Simulation summary

## gas-phase reaction NbCl3 → NbCl2 + Cl
optB88-vdW//PBE0-D3(BJ) results
remark: not checked against measurements
ΔH_298K of reaction: 431.1 kJ/mol

## formation of the H⁺ fragment ion from gaseous HfHCl3⁺ by neutral loss of HfCl3
ωB97M-V//ωB97X-D3(BJ) results
remark: not checked against measurements
0 K dissociation energy: 6.01 eV

## monoclinic HfO2 [P21/c], Mg on Hf's site next to interstitial H, charge 0, spin 1/2, about C1 symmetry, nucleus: O with 2 Hf at 2.06 to 2.10 Å and 1 O at 2.34 Å, with the most spin
DD-PBE0 on HSE06 geometries results
remark: this charge is never the stable one
isotropic ¹⁷O hyperfine constant A_iso: -43.0 MHz
¹⁷O anisotropic hfi parameter (A∥ − a)/2: -107 MHz
nuclear quadrupole coupling constant of ¹⁷O: -12.2 MHz
Voronoi spin population of the atom: 0.690 electrons

## GaF3(01-12) surface at a six-coordinate site, reaction Ga* + 3 F* + 3 HCl(g) → Ga vacancy + GaCl3(g) + 3 HF(g) at a top Ga atom (originally bonded to 6 F), in-plane supercell area: 2.01 nm2
HSE06-D3(BJ)//r2SCAN+rVV10 results
remark: r2SCAN+rVV10 missed its lab check on which materials etch
overall reaction energy per atom removed: 2.76 eV